Simulation summary

[DFT-r2SCAN] Cu6Si in R-3m, (10-14) surface: surface energy = 1.58 J/m²
[DFT-r2SCAN] Be2SnSiAs4 in Pc, No. 7, (110) facet (remark: may be polar): surface energy = 0.79 J/m²